First-principles data

Q: What does r2SCAN on r2SCAN+rVV10 geometries give for an F atom (bonded to Si; accepting an H bond from O) of intact adsorbed SiF2 on SiO$_2$ (amorphous, 4.1 surface OH per nm²) (at a coverage of 0.69/nm²) (remark: one small patch, and a learned potential made the glass; the surface is metastable, as it has a lower form; at best metastable, as a reacted form is lower)?
A: The Bader charge of F (ground state) is -0.88 e, the Bader charge of F (with the core hole, counting its charge) is -0.07 e and the adsorbate's gain of Bader electrons with the core hole (which overstates the charge transfer) is 0.09.